First-principles data

DD-PBE0 on r²SCAN geometries predicts that an extra Mo atom in amorphous Ta2O5 (charge 0, mean over cells' lowest sites) (remark: not checked against measurements; a learned potential made the glass) has a solution energy (against a free Mo atom) of -2.43 eV.
r²SCAN on r²SCAN+rVV10 geometries gives one Ar atom in phosphosilicate glass (P/Si molar ratio 0.125, simulated as Si32P4O74) (at the minimum-energy site of one simulation cell, centre 3.26 Å from the closest atom of the guest-free glass, closest contact Ar···O = 3.27 Å) (remark: not checked against measurements; the glass is a bond-switching model) a solution energy (from the free gas, negative if bound) of -0.08 eV.
r²SCAN+rVV10 on r²SCAN geometries gives one additional Al atom in an H-free amorphous SiOC network with 9% C (defect charge +3, E_F at mid-gap, mean over cells (lowest-energy site in each)) (remark: not checked against measurements; the glass is a bond-switching model) a solution energy (against bulk Al) of 3.00 eV and a solution energy (against a free Al atom) of -0.74 eV.
RPBE on r²SCAN geometries predicts that an extra W atom in amorphous TiN (relaxed from the largest voids, mean over sites) (remark: not checked against measurements; a learned potential made the glass; the glass settled further at some sites) has a solution energy (against bulk W) of 1.56 eV.
PBE0-D3(BJ) on r²SCAN+rVV10 geometries gives one N2 molecule in hydrogenated amorphous silicon nitride (SiN:H) with 20% H (modelled as Si44N62H26) (at one cell's lowest site, centred 2.1 Å from the nearest atom of the undisturbed glass, closest contact N to H 1.99 Å) (remark: not checked against measurements; the glass is a bond-switching model; for the intact gas, which may also react with the glass) a solution energy (from the free gas, negative if bound) of 0.28 eV.
PBE0-D3(BJ) on r²SCAN+rVV10 geometries predicts that one Xe atom in silicon oxycarbide (amorphous, 9 at% C, 0 at% H, model formula Si42C10O64) (at the minimum-energy site of one simulation cell, centre 3.43 Å from the closest atom of the guest-free glass, closest contact Xe···O = 3.47 Å) (remark: not checked against measurements; the glass is a bond-switching model) has a solution energy (from the free gas, negative if bound) of -0.43 eV.
RPBE on r²SCAN geometries gives an Ag atom occupying a N lattice site in trigonal niobium nitride (Nb2N) (P-31m, No. 162) (most stable of the symmetry-inequivalent sites, chemical-potential limits from the pure elements or the onset of spontaneous vacancies, other compounds neglected) (remark: not checked against measurements) a solution energy (Nb-rich, Ag from bulk Ag) of 5.70 eV and a solution energy (N-rich, Ag from bulk Ag) of 8.14 eV.
r²SCAN+rVV10 gives one Ar atom in boron-doped amorphous silica (4 B per 15 Si, Si30B8O72 supercell) (at the minimum-energy site of one simulation cell, centre 3.3 Å from the closest atom of the guest-free glass, closest contact Ar···B = 3.33 Å) (remark: not checked against measurements; the glass is a bond-switching model) a solution energy (from the free gas, negative if bound) of -0.27 eV and a zero-point correction to the solution energy of 0.01 eV.